Calculated properties

[transition-state theory on RPBE//r2SCAN+rVV10] CuCl(110) surface, ligand transfer Cl* + SiI(CH3)3 → I* + SiCl(CH3)3, which hands I to a top Cu atom (originally bonded to 3 Cl), 1.60 nm² surface cell (remark: r2SCAN+rVV10 missed its lab check on barriers; the whole slab distorted, so it may not be the real surface): log10 of the rate of crossing the barrier in s⁻¹ (from the gas at 1 Torr, per free site, 150 °C) = -18.1, log10 of the rate of crossing the barrier in s⁻¹ (from the gas at 1 Torr, per free site, 250 °C) = -14.6, log10 of the rate of crossing the barrier in s⁻¹ (from the gas at 1 Torr, per free site, 350 °C) = -12.2
[r2SCAN on r2SCAN+rVV10 geometries] bare MgO(100), surface Mg atom (bonded to 5 O, and to B of the adsorbate; level with the adsorbate-free surface's top heavy atom; one of 2 alike) beside reacted B2H6 (rearranged), coverage 0.71 per nm² (remark: other products may be lower): Bader charge of Mg (ground state) = 1.67 e, Bader charge of Mg (with the core hole, counting its charge) = 2.27 e
[r2SCAN+rVV10] short-circuited metal-insulator-metal stack (metal: Mo(110), insulator: wurtzite Al₀.₆₇Sc₀.₃₃N(0001)), 8 cation planes thick, ordered alloy with zigzag chains of the rarer cation, bcc Mo strained to fit the film, abrupt single-domain model, with 1/3 N removed and 1/3 O added for each outermost cation at its top interface, polarized toward the top interface, planes counted from the interface that the polarization points away from (remark: not checked against measurements): mean cation Bader charge in cation plane 7 = 2.23 e, mean cation Bader charge in cation plane 8 = 1.90 e
[r2SCAN+rVV10] tetragonal P4mm KNbO₃(001) slab between two Ru-terminated RuAl(001) contacts held at the same potential, NbO₂-terminated bottom, KO-terminated top, 16 cation monolayers, CsCl-prototype RuAl electrodes strained to match the film, abrupt single-domain supercell, polarization pointing toward the bottom electrode (remark: not checked against measurements): mean out-of-plane polar cation-anion offset in the bulk = 0.14 Å
[r²SCAN] amorphous In-Zn mixed oxide with a molar In-to-Zn ratio of 1:1, O atom (bonded to 2 In and 1 Zn; to 3 In and 1 Zn without the defect; 2.42 Å from the defect) at an O vacancy (charge +2; the missing O was bonded to 3 In and 1 Zn; nearest metals In at 2.0 Å, Zn at 2.2 Å, In at 2.4 Å, In at 2.5 Å and In at 3.5 Å) (remark: not checked against measurements; a learned potential made the glass; without the cell's charged background, about 0.2 eV higher per unit of positive charge; with the core hole its sign may differ): initial-state O 1s binding-energy shift (relative to its element's mean in the defect-free film) = -0.08 eV, initial-state O 1s binding-energy shift (relative to the same atom without the defect) = 0.14 eV
[GGA-PBEsol] Q³ α-cristobalite SiO₂(101) surface (4.9 SiOH nm⁻²), band of the antisymmetric C-H stretch of CH3 bonded to N (the higher in wavenumber of 2 such; 5 modes per cell) at the reacting site before the step O-Mo(NMe2)3* → O-MoH(NMe2)2* + MeN=CH2 (earlier: Mo(NMe2)4 binds at O-H and loses NMe2 as HNMe2), cell area 1.6 nm² (remark: not checked against measurements; rough, from few k-points): infrared intensity (per cell, summed over both in-plane directions) = 57 km/mol
[r2SCAN ΔSCF on r2SCAN+rVV10 geometries] Mo(110)-(2×1)-O (θ = 1/2, 3-fold hollow sites), C atom (in C13H17HfO; bonded to H, 2 C and Hf; one of 8 alike) of reacted Hf(MeCp)2Me(OMe) (split into C13H17HfO (on Mo and O) and CH3 (on Mo)), 0.55 nm⁻² coverage (remark: its lab check passed, but had no case like this; other products may be lower): core-level C 1s binding energy (from the Fermi level, calibrated to one measured line) = 284.56 eV
[HSE] wurtzite AlN in P6₃mc, Al-site Os (Os(Al)), charge +3, spin 1, about C3v symmetry, nucleus: Al with 4 N at 1.86 to 2.01 Å, 3.23 Å from the atom with the most spin, mean of 3 alike (remark: the isotropic part lacks core polarization): isotropic ²⁷Al hyperfine coupling a = 2.13 MHz, axial ²⁷Al hyperfine coupling b (A∥ = a + 2b) = 1.66 MHz
[HSE] GaAlSb₂ in P4̄m2, Cu interstitial (Cuᵢ), ordered alloy, chemical potentials referenced to the elemental phases (remark: a lower state may be missing; not checked against measurements): formation energy with Fermi level in mid gap = 1.13 eV, most stable charge with Fermi level in mid gap = 1 e, formation energy with Fermi level at valence band top (charge +1) = 0.58 eV
[HSE06//r2SCAN+rVV10] diamond(111), with one H on each top C atom, after adsorbing 1.1 HF per nm², removal of one surface atom as CF(g), 0.88 nm² surface cell (remark: not checked against measurements; a rebuilt layer, which a real surface needn't reach; an upper bound; this coverage is unstable against its neighbours, or a lower structure was missed): removal energy (at the easiest site found, with any ligands taken from the surface) = 8.87 eV
[HSE06+rVV10 on r2SCAN+rVV10 geometries] one Zr atom on free-standing monolayer 1H-MoSe2 with a vacancy of one Mo and all its six Se neighbours (remark: not checked against measurements; the empty opening is metastable; leaving the opening costs more): barrier to pass through the sheet from its deepest site = 0.85 eV
[HSE06 on r2SCAN geometries] amorphous In-Zn mixed oxide with a molar In-to-Zn ratio of 1:5, Zn atom (bonded to 4 O; to 5 O without the defect; 2.26 Å from the defect) at an O vacancy (charge +2; the missing O was bonded to 4 Zn; nearest metals Zn at 1.9 Å, Zn at 1.9 Å, Zn at 2.1 Å, Zn at 2.3 Å and Zn at 3.4 Å) (remark: such values missed their lab check; a learned potential made the glass; includes a lasting rearrangement of the glass): quadrupole coupling C_Q of ⁶⁷Zn = 37.4 MHz
[r2SCAN+rVV10] initially clean TiN(100) after adsorption of 2.8 S atoms per nm², 0.71 nm² surface cell (remark: a rebuilt layer, which a real surface needn't reach; from a provisional projection): mean ICOHP of the intact back bonds to N before the modification (surface Ti bonded to 1 S of the added atoms) = -3.39 eV, mean ICOHP of the intact back bonds to N after the modification (surface Ti bonded to 1 S of the added atoms) = -2.84 eV
[HSE06 ΔSCF on r2SCAN geometries] amorphous In-Zn oxide (In:Zn = 1:2), hydroxyl's O at interstitial H (charge -1; with two electrons trapped on metals) (remark: a learned potential made the glass; without the cell's charged background, about 0.2 eV higher per unit of positive charge; most sites may ionize in a larger cell; most sites include a lasting rearrangement of the glass; most sites are probably less stable than at charge +1): core-level O 1s binding-energy shift (relative to its element's mean in the defect-free film, mean over 29 sites) = 1.30 eV, core-level O 1s binding-energy shift (relative to its element's mean in the defect-free film, lowest of 29 sites) = 0.52 eV, core-level O 1s binding-energy shift (relative to its element's mean in the defect-free film, highest of 29 sites) = 2.12 eV, core-level O 1s binding-energy shift (relative to its element's mean in the defect-free film, mean over the 5 sites where it's bonded to 2 In and 1 Zn) = 1.11 eV, core-level O 1s binding-energy shift (relative to its element's mean in the defect-free film, mean over the 4 sites where it's bonded to 1 In and 1 Zn) = 1.06 eV, core-level O 1s binding-energy shift (relative to its element's mean in the defect-free film, mean over the 8 sites where it's bonded to 1 In and 2 Zn) = 1.43 eV
[DD-RSH-CAM] Aurivillius-phase SrBi2Ta2O9 in Cmc21, Er on Sr's site (remark: a further charge may be stable; this method missed its lab check): highest stable charge = 1 e, lowest stable charge = 0.00 e
[ωB97X-D3(BJ)] the gas-phase protolysis Ir(hfac)(CO)2 + HI → IrI(CO)2 + Hhfac, Hhfac: hexafluoroacetylacetone (enol), hfac: hexafluoroacetylacetonate: Ir-O distance (reacting bond in the first reactant) = 2.05 Å, Ir-O Mayer bond order (reacting bond in the first reactant) = 0.88, Hirshfeld charge on the Ir in the first reactant = 0.10 e, H-I distance (reacting bond in the second reactant) = 1.61 Å, H-I Mayer bond order (reacting bond in the second reactant) = 0.99
[PBE0-D3(BJ)/SMD//B3LYP-D4] aqueous cleavage of the Si-O bond of Si(OH)3-OC2H5 (a cluster model of deposited SiO2) by water, in pure water, 3 extra waters treated explicitly, associative pathway other than the most favorable one found (remark: this method missed its lab check): Gibbs energy barrier at 25 °C (largest rise from the reactants or any minimum reached first) = 89.7 kJ/mol
[DD-PBE0] self-trapped holes (a peroxide at charge +2) in amorphous In-Ga-Zn oxide (In:Ga:Zn = 5:1:3), on atoms within a few Å of an O site at the top of the valence band, originally bonded to Zn at 1.89 Å, In at 2.07 Å, In at 2.24 Å, In at 2.24 Å (remark: a learned potential made the glass; not checked against measurements, and a related check on crystals missed; one site in one model): transition level above valence band (+2/0) = 1.17 eV
[HISS] O on N's site with added H near the interface of Si3N4 on the polar faces of GaN, 6.0 Å into the GaN from interface 2, the N face, (000-1), of GaN against Si3N4 (remark: one site in one model; not checked against measurements): passivation reaction energy (negative if exothermic) exchanging atoms with H2 molecules (Fermi level at mid-gap of GaN) = 0.45 eV
[CCSD(T)//PBE0-D3(BJ)] gas-phase reaction Cu(acnac) → Cu + acnac, acnac: 4-methylamino-3-penten-2-onato (remark: not checked against measurements; the program warned about an electronic state): bond dissociation enthalpy at 298 K = 364.7 kJ/mol
[PBEsol + non-self-consistent spin-orbit coupling on rescaled r2SCAN geometries] Ir in Fm3̄m, freestanding 3.95-nm-thick (110)-oriented thin film, 29-atomic-layer film with current flowing along [001] at 300 K (remark: not checked against measurements; a lower magnetic state may have been missed): ballistic conductance per width = 53.9 G₀/nm, ballistic conductance per cross-sectional area = 1.06 ×10¹⁵ S/m², ratio to the bulk's ballistic conductance per area = 0.546, ratio to the bulk's conductivity (at the same constant relaxation time) = 0.317
[r2SCAN+rVV10] (0001) surface of fluorinated α-Al₂O₃, 15.3 F atoms/nm², ligand transfer F* + B(CH3)3 → CH3* + BF(CH3)2, which hands CH3 to a top Al atom (originally bonded to 3 O and 3 F), 1.37 nm² surface cell (remark: not checked against measurements; a surface atom is also pulled from its site): reaction energy (from the separated reactants to the adsorbed products, before desorption) = 2.06 eV
[r²SCAN] Σ7(321)[1̄11] symmetric tilt GB of CsCl-type RuAl with Cu replacing Ru, solute concentration per unit boundary area: 1.0 nm⁻²: shortest Cu-Al distance = 2.44 Å, shortest Cu-Ru distance = 2.72 Å, Bader charge of the Cu solute = -1.20 e, expansion normal to the boundary, relative to the clean one = -0.03 Å
[RPBE//rev-vdW-DF2] dissociation of adsorbed Ru(CO)₄ into adsorbed Ru(CO)₃ and CO on the Ru/Si-terminated (110) surface of CsCl-structured RuSi bearing 14.4 Si atoms per nm², surface cell area 0.97 nm²: energy of the transition state relative to the gas-phase reactant = -0.19 eV
[PBEsol on r2SCAN geometries] ZrSi₂ in Cmcm, Au diffusion by exchange with a vacancy, on Si's site, paired with a Si vacancy, axes c < a < b (remark: not checked against measurements): solute-vacancy binding energy (positive if they attract) = -0.21 eV
[r2SCAN+rVV10] a free-standing (101) film of 10 cation layers cut from polar orthorhombic (Pca21) HfO2, polar axis c, bare (remark: this method missed its lab check; it may have no barrier to the lower form; only metastable): change from the bulk in the spacing between cation layers 1 and 2 (counted from the polarization's positive face) = -25.0 %, change from the bulk in the spacing between cation layers 2 and 3 (counted from the polarization's positive face) = 11.7 %, change from the bulk in the spacing between cation layers 3 and 4 (counted from the polarization's positive face) = -2.9 %, change from the bulk in the spacing between cation layers 4 and 5 (counted from the polarization's positive face) = 2.0 %, change from the bulk in the spacing between cation layers 5 and 6 (counted from the polarization's positive face) = 1.3 %, change from the bulk in the spacing between cation layers 6 and 7 (counted from the polarization's positive face) = 0.7 %
[r²SCAN] V₂AlC in P6₃/mmc, one Cl atom captured by the Al monovacancy, nearest neighbors of Cl: 3 V (remark: not checked against measurements): binding energy of interstitial Cl to the vacancy (positive if they attract, without zero-point energy) = 3.75 eV, binding energy of interstitial Cl to the vacancy (positive if they attract, with zero-point energy) = 3.77 eV
[HSE06 on r2SCAN geometries] amorphous In-Ga mixed oxide with a molar In-to-Ga ratio of 2:1, O atom (of those within 4 Å) whose 1s level changes most at interstitial H (charge -1) (remark: such values missed their lab check; a learned potential made the glass; some sites aren't minima in HSE06; some sites include a lasting rearrangement of the glass; most sites probably have a lower form): size of the quadrupole coupling C_Q of ¹⁷O (mean over 32 sites) = 4.11 MHz, size of the quadrupole coupling C_Q of ¹⁷O (lowest of 32 sites) = 1.76 MHz, size of the quadrupole coupling C_Q of ¹⁷O (highest of 32 sites) = 7.05 MHz, scatter (1σ) of the size of the quadrupole coupling C_Q of ¹⁷O (over 32 sites) = 1.48 MHz, size of the quadrupole coupling C_Q of ¹⁷O (mean over the 10 sites where it's bonded to 2 In and 1 Ga) = 4.91 MHz, size of the quadrupole coupling C_Q of ¹⁷O (mean over the 3 sites where it's bonded to 2 In and 2 Ga) = 2.42 MHz
[r2SCAN ΔSCF on r2SCAN+rVV10 geometries] bare C54-TiSi2(001), I atom (bonded to Ti of the surface; one of 4 alike) of reacted SiI4 (split into Si (on Si and Ti) and 4 × I (on Ti)), coverage 0.64 per nm² (remark: its lab check passed, but had no case like this; the thin slab distorts; the surface is metastable, as it has a lower form; other products may be lower): core-level I 3d5/2 binding energy (from the Fermi level, calibrated to one measured line) = 618.74 eV
[r²SCAN] zinc blende BN, vacant N site (Va(N)), total magnetic moment 0 μB for q = +1 and 1 μB for q = 0 (remark: such values missed their lab check): emission width at 0 K (hole capture at charge 0) = 0.74 eV
[r2SCAN+rVV10] polar orthorhombic (Pca21) Hf₀.₂₅Zr₀.₇₅O₂ with Ca on 3.12% of the cation sites and compensating vacancies on 1.56% of the O sites, unstressed, one Zr₂₄Hf₇CaO₆₃ SQS, uniform polarization inversion, SA-type oxygen displacement across the cation planes, Pbcm structure on the path: mean travel of the anions relative to the cations = 0.702 Å, effective charge of an anion over its travel = -2.01 e
[transition-state theory with Eckart tunneling on PBE0-D3(BJ)//ωB97X-D3(BJ)] gas-phase addition of HBr to WOCl₄ to form W(OH)BrCl₄ (remark: not checked against measurements; may be far slower at low pressure): log10 of the rate constant in cm³ molecule⁻¹ s⁻¹ (100 °C, high-pressure limit) = -23.7, log10 of the rate constant in cm³ molecule⁻¹ s⁻¹ (200 °C, high-pressure limit) = -21.6, log10 of the rate constant in cm³ molecule⁻¹ s⁻¹ (300 °C, high-pressure limit) = -20.2, log10 of the rate constant in cm³ molecule⁻¹ s⁻¹ (400 °C, high-pressure limit) = -19.1